{"compound": "orthorhombic AlCu3", "space_group": "Pmmn", "system": "(001) surface plane, 9.1 Å thin film", "method": "LDA", "remark": "doubtful: it includes the strain energy of another functional's geometry", "surface energy per unit area [J m-2]": 1.87}
{"compound": "CsCl-type AlRu", "system": "(110) surface plane, 6.3 Å thin film", "method": "PBE", "remark": "doubtful: it includes the strain energy of another functional's geometry", "surface energy per unit area [J m-2]": 2.21}
{"compound": "trigonal V2ZrCN2", "space_group": "P3m1", "system": "(11-20) surface plane, 4.5 Å thin film", "method": "PET-OMat-S (machine-learned potential)", "surface energy per unit area [J m-2]": 2.24}
{"compound": "rhombohedral Ca2NCl", "space_group": "R-3m", "system": "(11-20) surface plane, 9.0 Å thin film", "method": "PET-MAD-S 1.6 (machine-learned potential)", "surface energy per unit area [J m-2]": 1.07}